Calculated properties

- LaNbOSi in P4/nmm, No. 129: r²SCAN average volume per atom 20.1 A^3/atom
- Ac3GaO6 in P2_1/c, No. 14: HSE06 average volume per atom 15.7 A^3/atom